Within r2SCAN+D4, C6H5BrN2 (P-1) (4 GPa) (remark: doubtful) is found to have a m_e* of 1.40 m₀. Within SevenNet-l3i5 (machine-learned potential), the Pd-Ni-Sn compound PdNiSn2 (P4mm) is found to have an elastic modulus C11 of 114.3 GPa, an elastic modulus C12 of 114.2 GPa, an elastic modulus C13 of 92.03 GPa, an elastic modulus C33 of 208.4 GPa and an elastic modulus C44 of -106.5 GPa.